First-principles data

Task: estimate the r2SCAN meta-GGA result for Ni7Zn3 [C2/m].
Answer: density of states within about 0.4 eV of the Fermi level 0.788 states/eV per atom, spin polarisation near the Fermi level -45.40 % and largest spin moment on one atom 0.483 μB

Q: What does HSE06 hybrid DFT give for a neutral Ru vacancy in Sr2RuGa3 [P63/mmc] (36-atom cell)?
A: The density of states within about 0.4 eV of the Fermi level is 0.500 states/eV per atom.

Q: What does r2SCAN meta-GGA give for a sodium-for-strontium substitution (Na_Sr) (site 2 of 3) in trigonal Sr3Mn2FeO9 [No. 156] (substitution level 1/9) (remark: doubtful)?
A: The density of states within about 0.4 eV of the Fermi level is 0.191 states/eV per atom.

Q: What does DFT (PBEsol) give for hexagonal Ti4AuInC2 [No. 187]?
A: The density of states within about 0.4 eV of the Fermi level is 0.591 states/eV per atom.

Q: What does DFT-LDA give for Y3Pt12Sn [P4/mmm]?
A: The density of states within about 0.4 eV of the Fermi level is 0.600 states/eV per atom.

Q: What does HSE06 hybrid DFT give for monoclinic Ag2Sn2SiGeSe8 [No. 5]?
A: The density of states within about 0.4 eV of the Fermi level is 0.354 states/eV per atom.

Q: What does r2SCAN+SOC give for a neutral vacancy on the germanium sublattice (V_Ge) in orthorhombic Sr2Rh5Ge4 [No. 69] (periodic cell with 33 atoms)?
A: The density of states within about 0.4 eV of the Fermi level is 0.367 states/eV per atom.

Q: What does optB86b-vdW give for hexagonal CaPtGa [No. 187]?
A: The density of states within about 0.4 eV of the Fermi level is 0.551 states/eV per atom.

Task: estimate the HSE06 hybrid DFT result for a germanium-for-gallium substitution (Ge_Ga) in orthorhombic CaMg5Ga2 [No. 71] (substitution level 1/6).
Answer: density of states within about 0.4 eV of the Fermi level 0.309 states/eV per atom

Task: estimate the AM05 result for a lanthanum-for-yttrium substitution (La_Y) in monoclinic MgY2Ni9 [No. 12] (substitution level 1/6).
Answer: density of states within about 0.4 eV of the Fermi level 1.050 states/eV per atom

Task: estimate the r2SCAN meta-GGA result for neutral carbon in an interstitial position (C_i) in hexagonal Sc2As [No. 189] (periodic cell with 27 atoms).
Answer: density of states within about 0.4 eV of the Fermi level 0.883 states/eV per atom

Task: estimate the HSE06 hybrid DFT result for tetragonal WRu5Si4 [No. 123] (remark: doubtful).
Answer: density of states within about 0.4 eV of the Fermi level 0.214 states/eV per atom

Task: estimate the mBEEF result for a cadmium-for-silver substitution (Cd_Ag) (site 2 of 3) in tetragonal Pt3Ag5 [No. 123] (substitution level 1/20) (remark: doubtful).
Answer: density of states within about 0.4 eV of the Fermi level 0.703 states/eV per atom

Q: What does HSE06 hybrid DFT give for a bismuth-for-silicon substitution (Bi_Si) (site 4 of 7) in monoclinic Si7C3 [No. 8] (substitution level 1/21)?
A: The density of states within about 0.4 eV of the Fermi level is 0.107 states/eV per atom.

Task: estimate the vdW-DF3-opt1 result for cubic Pd15WAl32 [No. 229] (remark: doubtful).
Answer: density of states within about 0.4 eV of the Fermi level 0.378 states/eV per atom

Q: What does HSE06 hybrid DFT give for a sodium-for-calcium substitution (Na_Ca) (9-fold site) in orthorhombic Ca5Cu2Cd [No. 69] (substitution level 1/20)?
A: The density of states within about 0.4 eV of the Fermi level is 0.541 states/eV per atom.